Compound	Space group	System	Functional	Remark	Result
zircon-type HfSiO4	-	P_Si-H_i pair, q = -2	r2SCAN meta-GGA	such values missed their lab check; the frozen core may make Si's shifts 10 to 20% too large	initial-state shift in Si 2p core-electron binding energy (ΔCEBE) from its perfect-crystal value, for a single atom 1.9 Å from the defect center -0.98 eV; initial-state shift in Si 2p core-electron binding energy (ΔCEBE) from its perfect-crystal value, for a single atom 3.8 Å from the defect center -0.40 eV
4H-SiC	P63mc	C on Si's site next to Si on C's site, 4H polytype, charge 0, on the Si site with 4 C at 1.88 to 1.89 Å and the C site with 4 Si at 1.88 to 1.90 Å	r2SCAN meta-GGA	such values missed their lab check; the frozen core may make Si's shifts 10 to 20% too large	initial-state shift in Si 2p core-electron binding energy (ΔCEBE) from its perfect-crystal value, for a single atom 0.9 Å from the defect center -2.10 eV; Si 2p binding-energy shift from the defect-free crystal in the initial-state approximation (average of 3 atoms 2.7 Å from the defect center) -0.55 eV; Si 2p binding-energy shift from the defect-free crystal in the initial-state approximation (average of 5 atoms 3.1 Å from the defect center) 0.07 eV; initial-state shift in Si 2p core-electron binding energy (ΔCEBE) from its perfect-crystal value, for a single atom 3.6 Å from the defect center -0.12 eV; Si 2p binding-energy shift from the defect-free crystal in the initial-state approximation (average of 2 atoms 3.7 Å from the defect center) -0.11 eV